First-principles data

zirconium oxide (C2/m, no. 12) was studied in TPSS (remark: doubtful: it includes the strain energy of another functional's geometry), where its energy of formation equals -3.4 eV per atom. In experiments on ZrO2 (baddeleyite, P21/c), the formation enthalpy is -1097.5 kJ/mol (298.15 K).
Zn2Ga2N2SO (Pm, no. 6) was studied in MS1, where its hole mass (harmonic mean over directions) equals 0.402 m_e.